Ba3Se2S [C2/c] by r2SCAN+rVV10 => rms displacement along one axis at 0 K (Ba) 0.040 Å, rms displacement along one axis at 0 K (Se) 0.046 Å, rms displacement along one axis at 0 K (S) 0.058 Å
SnBrCl [Pnma] by r2SCAN+rVV10 => rms displacement along one axis at 0 K (Sn) 0.050 Å, rms displacement along one axis at 0 K (Br) 0.054 Å, rms displacement along one axis at 0 K (Cl) 0.062 Å
ordered Ba0.75Sr0.25S [Cmmm] by r2SCAN+rVV10 => rms displacement along one axis at 0 K (Ba) 0.039 Å, rms displacement along one axis at 0 K (Sr) 0.044 Å, rms displacement along one axis at 0 K (S) 0.056 Å
Ce2SiO4Te [Pbcm] by r2SCAN+U => rms displacement along one axis at 0 K (Ce) 0.035 Å, rms displacement along one axis at 0 K (Si) 0.041 Å, rms displacement along one axis at 0 K (O) 0.056 Å, rms displacement along one axis at 0 K (Te) 0.038 Å
CuScF5 [C2/c] by r²SCAN => rms displacement along one axis at 0 K (Cu) 0.043 Å, rms displacement along one axis at 0 K (Sc) 0.041 Å, rms displacement along one axis at 0 K (F) 0.066 Å
magnesium fluoride [I41/amd] by r²SCAN => rms displacement along one axis at 0 K (Mg) 0.050 Å, rms displacement along one axis at 0 K (F) 0.061 Å
MgZnCoF6 [P-31c] by r2SCAN+U => rms displacement along one axis at 0 K (Mg) 0.050 Å, rms displacement along one axis at 0 K (Zn) 0.042 Å, rms displacement along one axis at 0 K (Co) 0.042 Å, rms displacement along one axis at 0 K (F) 0.060 Å
Ca5Cr3O12Cl [P63] by r2SCAN+U => rms displacement along one axis at 0 K (Ca) 0.052 Å, rms displacement along one axis at 0 K (Cr) 0.042 Å, rms displacement along one axis at 0 K (Cl) 0.062 Å, rms displacement along one axis at 0 K (O) 0.064 Å
HfB2O5 [P21/c] by r²SCAN => rms displacement along one axis at 0 K (Hf) 0.026 Å, rms displacement along one axis at 0 K (B) 0.047 Å, rms displacement along one axis at 0 K (O) 0.048 Å
SrP2 [P21/c] by r²SCAN => rms displacement along one axis at 0 K (Sr) 0.047 Å, rms displacement along one axis at 0 K (P) 0.055 Å
Rb2ZnGeSe4 [I-42m] by r2SCAN+rVV10 => rms displacement along one axis at 0 K (Rb) 0.052 Å, rms displacement along one axis at 0 K (Zn) 0.051 Å, rms displacement along one axis at 0 K (Ge) 0.043 Å, rms displacement along one axis at 0 K (Se) 0.046 Å
Ag2SO4 [I-42m] by r²SCAN => rms displacement along one axis at 0 K (Ag) 0.051 Å, rms displacement along one axis at 0 K (S) 0.050 Å, rms displacement along one axis at 0 K (O) 0.076 Å
Ni19Ge12 [C2] by r²SCAN => rms displacement along one axis at 0 K (Ni) 0.044 Å, rms displacement along one axis at 0 K (Ge) 0.041 Å
BaLa2S4 [Pnma] by r2SCAN+rVV10 => rms displacement along one axis at 0 K (Ba) 0.039 Å, rms displacement along one axis at 0 K (La) 0.037 Å, rms displacement along one axis at 0 K (S) 0.054 Å
CoAlO3 [R-3] by r2SCAN+U => rms displacement along one axis at 0 K (Co) 0.031 Å, rms displacement along one axis at 0 K (Al) 0.041 Å, rms displacement along one axis at 0 K (O) 0.047 Å
scacchite (MnCl2) [R-3m] by r2SCAN+U+rVV10 => rms displacement along one axis at 0 K (Mn) 0.053 Å, rms displacement along one axis at 0 K (Cl) 0.058 Å
L12 Pd3Cu by r²SCAN => rms displacement along one axis at 0 K (Pd) 0.036 Å, rms displacement along one axis at 0 K (Cu) 0.044 Å
barium manganese arsenide [I4/mmm] by r²SCAN => rms displacement along one axis at 0 K (Ba) 0.043 Å, rms displacement along one axis at 0 K (Mn) 0.046 Å, rms displacement along one axis at 0 K (As) 0.043 Å
NaNiAsO4 [R-3] by r2SCAN+U => rms displacement along one axis at 0 K (Na) 0.086 Å, rms displacement along one axis at 0 K (Ni) 0.040 Å, rms displacement along one axis at 0 K (As) 0.035 Å, rms displacement along one axis at 0 K (O) 0.064 Å
metavariscite (AlPO4·2H2O) by r²SCAN => rms displacement along one axis at 0 K (Al) 0.045 Å, rms displacement along one axis at 0 K (H) 0.138 Å, rms displacement along one axis at 0 K (P) 0.038 Å, rms displacement along one axis at 0 K (O) 0.060 Å
MnPtSe4 [C2/m] by r2SCAN+rVV10 => rms displacement along one axis at 0 K (Mn) 0.044 Å, rms displacement along one axis at 0 K (Pt) 0.030 Å, rms displacement along one axis at 0 K (Se) 0.041 Å
KCaUCl6 [P-31c] by r2SCAN+U => rms displacement along one axis at 0 K (K) 0.071 Å, rms displacement along one axis at 0 K (Ca) 0.060 Å, rms displacement along one axis at 0 K (U) 0.042 Å, rms displacement along one axis at 0 K (Cl) 0.073 Å
bcc Fe [Im-3m] by r²SCAN => rms displacement along one axis at 0 K (Fe) 0.040 Å
CaB2S4 [Cccm] by r²SCAN => rms displacement along one axis at 0 K (Ca) 0.055 Å, rms displacement along one axis at 0 K (B) 0.058 Å, rms displacement along one axis at 0 K (S) 0.050 Å